Computed values

Calculations on BiIn2SSe3 in C2/m, monoclinic with PBEsol yield a DOS within ~0.4 eV of EF of 0.253 states/eV per atom.
With PBEsol, we obtain for Ti3NbGe8 in C222 a DOS within ~0.4 eV of EF of 0.320 states/eV per atom.
Calculations on chlorine on the sulfur site (ClS) (site 2 of 4) in Mo3S8Zr in Imm2, orthorhombic (site fraction 1/16) with v2-sregTM yield a DOS within ~0.4 eV of EF of 0.258 states/eV per atom.
With r2SCAN+rVV10, we obtain for zinc on the cobalt site (ZnCo) in AlCoIrMg in F-43m, cubic (site fraction 1/8) a DOS within ~0.4 eV of EF of 0.299 states/eV per atom, a degree of spin polarisation around EF of -10.38 %, a cell spin magnetic moment of 1.456 μ_B and a largest local spin magnetic moment μ_spin of 1.439 μ_B.